Crystal, System, Method, Remark, Result
"methyl-terminated amorphous SiO2 with residual OH (2.8 Si-CH3 and 1.4 OH per nm²), a model of SiOCH", "reaction O-H* + Ru(PhEt)(Et-chd) → O-Ru(Et-chd)(PhEt·H)* (Ru(PhEt)(Et-chd) = (1-ethyl-1,4-cyclohexadiene)(ethylbenzene)ruthenium), supercell area of 1.45 nm²", r2SCAN+rVV10, one patch of a glass that a learned potential made; the slab may have a lower form, Bader charge on the reacting O atom in the transition state -1.46 e; Bader charge on the reacting H atom in the transition state 0.45 e; Bader charge on the reacting Ru atom in the transition state 0.77 e; Bader charge on the reacting C atom in the transition state -0.16 e
SiH2F2 on the (110) surface of molybdenum, -, RPBE//rev-vdW-DF2, "the same calculation in rev-vdW-DF2 missed its lab check; some starts fell apart, so it may be short-lived", "adsorbate binding energy (negative = attractive) -1.43 eV; reaction energy to form it from the gases HF, SiH4 and H2 -3.65 eV"